| Formula | Space group | Case | Method | Remark | Result |
|---|---|---|---|---|---|
| BaTi4O6 | P4/mmm | - | PET-OMat corrected by r2SCAN+U, by classical dynamics | - | O diffusion activation energy Ea (2% of O sites vacant, MD with a DFT-corrected MLIP) 0.98 eV; log10 of the O tracer diffusion coefficient (or its upper bound) at 1200 K with 2% O vacancies, from MD with a DFT-corrected potential -7.65 cm²/s; base-10 logarithm of the partial ionic conductivity of oxygen at 1200 K with 2% of O sites unoccupied (value or upper bound) -1.94 log₁₀ of S/cm |
| orthorhombic Ba₂Bi₂O₅ | Pbam | element: O, temperature: 1200, vacancies: 2 | PET-MAD corrected by r2SCAN+U, by classical dynamics | from a line fitted to a curved Arrhenius plot | O diffusion activation energy Ea (2% of O sites vacant, MD with a DFT-corrected MLIP) 0.99 eV |
| LaBiMg6O9 | P-1 | element: O, temperature: 1200, vacancies: 2 | PET-MAD corrected by r2SCAN, by classical dynamics | from a line fitted to a curved Arrhenius plot | O diffusion activation energy Ea (2% of O sites vacant, MD with a DFT-corrected MLIP) 0.74 eV |
| LaCuO3 | R-3c | - | PET-OMat corrected by r2SCAN+U, by classical dynamics | - | O diffusion activation energy Ea (2% of O sites vacant, MD with a DFT-corrected MLIP) 0.82 eV; log10 of the O tracer diffusion coefficient (or its upper bound) at 1200 K with 2% O vacancies, from MD with a DFT-corrected potential -6.79 cm²/s; base-10 logarithm of the partial ionic conductivity of oxygen at 1200 K with 2% of O sites unoccupied (value or upper bound) -1.19 log₁₀ of S/cm |